Computed values

Task: estimate the r2SCAN on HSE06 geometries result for the Y–Zr complex (Y<sub>Al</sub>–Zr<sub>Al</sub>) in α-aluminum oxide (charge 0, spin 1/2, about C3 symmetry, nucleus: Zr with 6 O at 2.05 to 2.16 Å, part of the defect and with the most spin) (remark: hardly checked against measurements for such a metal; the orbital term is left out, and may be large; the isotropic part lacks core polarization; in a test radical the isotropic part was over 25% off the all-electron value).
Answer: ⁹¹Zr anisotropic hyperfine coupling constant b (A∥ = a + 2b) -14.5 MHz

Q: What does optB88-vdW//rev-vdW-DF2 give for the AlClI<sub>2</sub>* → AlClI* + I* step on the (001) face of Al/Cu-terminated η2-CuAl, indexed with b < c < a (remark: this method puts whole depositions too far uphill)?
A: The reaction energy for separately adsorbed reactants and products is -0.01 eV.

Task: estimate the PBEsol with a finer k-mesh on r2SCAN+rVV10 geometries result for a shorted capacitor of polar (Pca21) HfO2 (111) between Ru(0001) electrodes (6 cation planes thick, hcp Ru strained to fit the film, abrupt single-domain model, polarization counted from cubic fluorite, with 1/2 H added for each outermost cation at its top interface, polarized toward the top interface) (remark: not checked against measurements; includes any change in the interface's reconstruction).
Answer: energy of H addition to the stoichiometric interface, relative to H<sub>2</sub> at 0 K, uncorrected -0.58 eV per H added

Task: estimate the HSE06 hybrid DFT result for As on Ga's site next to Sn on Ga's site in zinc-blende GaAs (space group F-43m) (charge 0, spin 1/2, about Cs symmetry, nucleus: As with 3 As at 2.51 Å, part of the defect and with the most spin) (remark: the isotropic part lacks core polarization; in a test radical the isotropic part was over 25% off the all-electron value).
Answer: ⁷⁵As principal hyperfine coupling constant of smallest magnitude 1019 MHz, intermediate-magnitude principal value of the ⁷⁵As hyperfine tensor 1019 MHz and ⁷⁵As principal hyperfine coupling constant of largest magnitude 1410 MHz